Calculated properties

HSE06 gives strontium tantalum oxide (Sr2Ta2O7) [Cmcm] a magnetic moment of 0.0 μB/atom. HSE06 gives scandium molybdenum oxide (Sc6MoO12) [R-3] a magnetic moment of 0.0 μB/atom. r2SCAN predicts that AuHf2(PO4)3 [C2] has a magnetic moment of 0.0 μB/atom. r²SCAN+rVV10 gives lithium germanide (Li4Ge) [I4/m] a magnetic moment of 0.0 μB/atom. r²SCANh gives thulium copper iodide (TmCu3I6) [P-31m] (remark: 4f moments left out) a magnetic moment of 0.0 μB/atom. r2SCAN predicts that europium platinum germanide (EuPt4Ge12) [Im-3] (remark: the magnetic order is undecided) has a magnetic moment of 0.0 μB/atom. r²SCAN+rVV10 predicts that tin molybdenum selenide (Sn31MoSe32) [Cm] has a magnetic moment of 0.0 μB/atom. r2SCAN predicts that Fe4Pt3Au intermetallic [I4/mmm] has a magnetic moment of 1.7 μB/atom.